According to r²SCAN+rVV10 on rev-vdW-DF2 geometries, an ordered monolayer of the thiol C6H6S (R-SH → RS* + ½ H2, R = phenyl) on bare TiC(100) surface (1-molecule cell, 3.57 molecules/nm²) (remark: not checked against measurements) has a ΔE_rxn per molecule (vs uncoated surface + gas, negative if favourable) of -1.14 eV and a work function of the bare surface of 4.56 eV.
According to PBEsol at r²SCAN's lattice, the point defect Al_Ga in monoclinic Ga₂O₃ (Ga site with CN = 6, q = 0, Cs defect geometry) has a ⟨d(Al–O)⟩ over 4 O neighbors of the defect Al of 1.906 Å.
At the DD-PBE0 level, amorphous indium gallium zinc oxide (In:Ga:Zn = 4:1:1 in atomic ratio) with interstitial hydrogen (mean over samples, Fermi level at the conduction band minimum, against ½H₂) (remark: a learned potential made the glass; the activation energy is too high, to judge by measurements) shows an E_f + E_m (lowest formation energy, long-range migration barrier), q = +1 of 0.24 eV.
At the harmonic transition-state theory on r²SCAN+rVV10//rev-vdW-DF2 level, the decomposition of chemisorbed or physisorbed CoF₂ to surface-bound CoF and F on Co/Si-terminated CoSi₂(110) (remark: the same calculation in rev-vdW-DF2 missed its lab check on barriers) shows a lg(k_fwd/s⁻¹) at 200 °C of 9.0, a lg(k_fwd/s⁻¹) at 300 °C of 9.9, a lg(k_fwd/s⁻¹) at 400 °C of 10.4 and a base-10 logarithm of the per-site reverse rate constant in s⁻¹ at 300 °C and unit coverages of -1.0.
According to harmonic transition-state theory on RPBE//rev-vdW-DF2, SiH₂I₂_ads → SiHI₂_ads + H_ads on silicon-terminated NbSi₂(10-12) (remark: the barrier may be far too high, as the top wasn't joined to the reactant; it probably has a faster way to split; no saddle, as the path falls straight to the products; further bonds break past the saddle) has a base-10 logarithm of the per-site reverse rate constant in s⁻¹ at 300 °C and unit coverages of 8.5 and a log10 of the reactive sticking probability at 300 °C of -3.5.
According to optB88-vdW on rev-vdW-DF2 geometries, an ordered monolayer of the thiol C4H10S (R-SH → RS* + ½ H2, R = butyl) on clean Ti(0001) (remark: this kind of calculation missed its lab check; r2SCAN+rVV10's magnetism here may be an artefact; at one density or more, without spin, though the layer may be magnetic) has a packing density with the lowest energy per molecule among 3.85, 4.49 and 5.39 of 3.85 molecules/nm².
According to PBEsol ΔSCF on r²SCAN geometries, a Ti atom (bonded to 1 C at 2.13 Å, 4 Al at 2.68 to 3.00 Å and 1 Hf at 3.19 Å; 2.9 Å from the defect's centre; in the electrode's outer plane) at F on O's site (2.7 Å into the monoclinic HfO2(001) from the electrode's outer plane) in a stack of m-HfO₂(001) between two Ti₃AlC(001) contacts (remark: atoms' shifts narrowly missed their lab check; one small model of the interface; atoms move off their sites; the stack's own moments are left out) has a Ti 2p3/2 core-electron binding energy (CEBE) from the Fermi level, with one-line calibration to experiment of 454.71 eV, a Ti 2p BE shift vs. the mean BE inside the defect-free electrode of 0.13 eV, an initial-state part of ΔE_B(Ti 2p) w.r.t. the mean E_B of interior electrode sites with the defect absent of 0.27 eV and a total minus initial-state Ti 2p core-level shift, both measured from the mean line inside the electrode in the defect-free model of -0.14 eV.
According to transition-state theory with Eckart tunneling on PW6B95-D3(BJ)//ωB97X-D3(BJ), the gas-phase protolysis Ti(OH)Cl3 + H2O → Ti(OH)2Cl2 + HCl (remark: the same calculation in ωB97M-V missed its lab check on rates) has a log₁₀ of the rate coefficient in cm³ molecule⁻¹ s⁻¹ at 100 °C in the high-pressure limit of -19.8, a log₁₀ of the rate coefficient in cm³ molecule⁻¹ s⁻¹ at 200 °C in the high-pressure limit of -18.6, a log₁₀ of the rate coefficient in cm³ molecule⁻¹ s⁻¹ at 300 °C in the high-pressure limit of -17.8 and a log₁₀ of the rate coefficient in cm³ molecule⁻¹ s⁻¹ at 400 °C in the high-pressure limit of -17.1.
At the ωB97M-V//ωB97X-D3(BJ) level, gaseous Fe(iPr-amd)2 (name: bis(N,N'-diisopropylacetamidinato)iron) shows a positive-ion energy change on relaxing from the neutral's geometry of -0.27 eV.
According to r²SCAN, Ir on Al's site in wurtzite AlN in P63mc (net spin 0 μB at charge +2 and 1 μB at charge +1) has a mass-weighted lattice relaxation ΔQ between the +2 and +1 charge states of 1.38 amu^½ Å and a ΔR_max between charge states +2 and +1 of 0.13 Å.
At the r²SCAN on HSE06 geometries level, an Y_Ti-Y_Ti pair in anatase TiO₂ in I4₁/amd, No. 141 (charge -1, spin 1/2, about C1 symmetry, nucleus: Y with 6 O at 2.09 to 2.37 Å, part of the defect, 2.37 Å from the atom with the most spin) shows a ∫(ρ↑ − ρ↓) dV over the atom's Voronoi cell of -0.002 electrons.
At the PW6B95-D3(BJ)//ωB97X-D3(BJ) level, the gas-phase abstraction reaction of O atoms with Ga(CH₃)₃ to give Ga(CH₂)(CH₃)₂ and OH shows a molar reaction enthalpy Δ_rH at T = 298 K of -12.3 kJ/mol.
According to HSE, a Fᵢ-Si_C pair in 4H-SiC in P6₃mc, No. 186 (hexagonal C site, spin moment 0 μB in charge state +1 and 1 μB in charge state 0, metastable in charge state +1) (remark: one charge is never the lowest (negative U); the carrier changes its orbital on the way; one vibration describes it poorly; from an extrapolated curve; such barriers missed their lab check, and real ones can be far lower) has an E_b,n (classical, CC diagram, q = +1 before capture) of 0.14 eV, a Marcus-theory energy barrier to electron capture, initial charge +1 of 0.05 eV and a hole capture barrier from Marcus theory (initial charge state 0) of 0.00 eV.
At the r²SCAN on PBEsol geometries level, O atoms randomly occupying interstitial sites in Mo₃Si in Pm-3n, No. 223 (3.1 defects per 100 lattice sites) (remark: the interstitials may not be on their most stable site) shows a Fermi-level DOS per atom of 0.45 states/(eV atom).
At the r²SCAN+rVV10 level, a CuLaP₂Se₆ monolayer isostructural with monolayer CuInP₂S₆ (lowest-energy 2×1 search result, polar form's cell, space group P21) (remark: not checked against measurements; only roughly relaxed, and may have returned to the polar or another known form) shows a ΔE relative to the polar state of -193.00 meV per 10-atom cell, an unsigned electrostatic potential step across it of 0.00 V and a vertical centre-to-centre distance between the highest and lowest atoms of 4.83 Å.
At the rev-vdW-DF2 level, the sublimation Ga2(C5H12N3)2(NMe2)4(s) → Ga2(C5H12N3)2(NMe2)4(g) (C5H12N3 has SMILES CN(C)C(=[N-])N(C)C) (hypothetical molecular crystal isostructural with the Al analogue, space group P-1, 2 f.u. per primitive cell, ordered approximation to a disordered crystal) (remark: this method missed its lab check on differences between like compounds; this functional's sublimation energies depend on the pseudopotentials) shows a magnitude of the static lattice energy (vibrations neglected) of 152.8 kJ/mol, a Δ_subH at 298 K (approximated by static Δ_subE − 2RT) of 147.9 kJ/mol, an intermolecular cohesive energy (molecules fixed in their crystal conformation) of 160.3 kJ/mol and an energy change upon gas-phase geometry optimization of a molecule extracted from the crystal of -7.5 kJ/mol.
At the harmonic transition-state theory on rev-vdW-DF2 level, SiH₃N(CH₃)₂* → N(CH₃)₂* + SiH₃* on Si-terminated TaSi₂(10-12) with 11.8 preadsorbed Si atoms/nm² (simulation cell of 1.53 nm² in the surface plane) (remark: this method missed its lab check on clean surfaces' barriers) shows a lg(k_fwd/s⁻¹) at 200 °C of 7.1, a lg(k_fwd/s⁻¹) at 300 °C of 8.0, a lg(k_fwd/s⁻¹) at 400 °C of 8.7, a base-10 logarithm of the per-site reverse rate constant in s⁻¹ at 300 °C and unit coverages of 0.6 and a log10 of the reactive sticking probability at 300 °C of -1.0.
At the harmonic transition-state theory on r²SCAN+rVV10//rev-vdW-DF2 level, the surface reaction SiBr₃N(CH₃)₂_ads → N(CH₃)₂_ads + SiBr₃_ads on Mo₅Si₃(110), Si termination (remark: the same calculation in rev-vdW-DF2 missed its lab check on barriers; only an estimate, as no saddle converged; further bonds break past the saddle) shows a lg(k_fwd/s⁻¹) at 200 °C of 11.8, a lg(k_fwd/s⁻¹) at 300 °C of 11.9, a lg(k_fwd/s⁻¹) at 400 °C of 11.9, a base-10 logarithm of the per-site reverse rate constant in s⁻¹ at 300 °C and unit coverages of 1.6 and a log10 of the reactive sticking probability at 300 °C of -0.6.
At the HSE level, Ni on Hf's site in HfSiO4 in I41/amd (charge -2, spin 1, about C2v symmetry, nucleus: Hf with 8 O at 2.06 to 2.31 Å, 3.43 Å from the atom with the most spin, mean of 2 alike) (remark: hardly checked against measurements for such a metal; the isotropic part lacks core polarization) shows an isotropic hyperfine coupling constant of ¹⁷⁷Hf of -1.11 MHz and a dipolar ¹⁷⁷Hf hyperfine coupling constant T (A∥ = a_iso + 2T) of 0.09 MHz.
According to HSE, an O vacancy in amorphous In-Ga-Sn-Zn oxide (In:Ga:Sn:Zn = 2:1:1:2) (site-averaged value) (remark: a learned potential made the glass; not checked against measurements; the RPA puts such levels lower in energy; some of its traps are shallow in r2SCAN, and may ionise in a larger cell) has an E_CBM - E(+2/0) of -0.37 eV, an E_c − E(+2/0), both charge states taken after any downhill hop of -0.56 eV and a (+2/0) level depth below E_C, both charge states fixed at one site of -0.20 eV.
At the HSE level, Ca on Hf's site next to N on O's site in monoclinic HfO2 in P21/c (charge +2, spin 1/2, on the O site with 3 Hf at a mean 2.08 Å, about C1 symmetry, nucleus: O with 1 N at 1.36 Å, 2 Hf at 2.12 to 2.40 Å and 1 Ca at 2.29 Å, 1.36 Å from the atom with the most spin) shows an a_iso(¹⁷O) of -13.7 MHz, an anisotropic part b of the ¹⁷O hyperfine interaction (A∥ = a_iso + 2b) of -22.7 MHz, a ¹⁷O nuclear quadrupole coupling e²Qq/h of -11.1 MHz, a η of 0.18, a ∫(ρ↑ − ρ↓) dV over the atom's Voronoi cell of 0.120 electrons and a s-orbital spin population in the atom's PAW sphere of 0.002 electrons.
According to TASK on r²SCAN geometries, bulk BP (F-43m) in which 1.56% of the phosphorus sites are occupied by sulfur (impurity density 6.7×10²⁰ cm⁻³) (neutral dopants on a regular lattice, r2SCAN cell of the dopant-free crystal, SOC off) (remark: the same calculation in HSE06 missed its lab check) has an E_F − E_V of 1.654 eV, an optical m* for n-type carriers of 0.360 m_e and an ω_p (unscreened) of 1.60 eV.
At the HSE level, a Si_Al-Ca_Al pair in α-Al₂O₃ (charge +1, spin 1/2, about C1 symmetry, nucleus: O with 4 Al at 1.84 to 1.98 Å, 2.8 Å from the atom with the most spin) shows a ¹⁷O A-tensor eigenvalue of smallest magnitude of 0.75 MHz, a ¹⁷O A-tensor eigenvalue of intermediate magnitude of 0.80 MHz, a ¹⁷O A-tensor eigenvalue of largest magnitude of -11.8 MHz and a core correction A_1c to the ¹⁷O Fermi-contact hyperfine coupling of 3.29 MHz.
According to PBEsol ΔSCF on r²SCAN+rVV10 geometries, a C atom (in C2H5Al; bonded to 3 H and C) of reacted AlEt3 (split into C2H5Al (on Pt) and 2 × C2H5 (on Pt)) on clean Pt(111) (surface coverage 0.94 nm⁻²) (remark: its lab check passed, but had no case like this; other products may be lower; a charge-transfer final state, so the main line may lie higher) has an E_B(C 1s) (E_F = 0, calibrated to one experimental line) of 284.34 eV.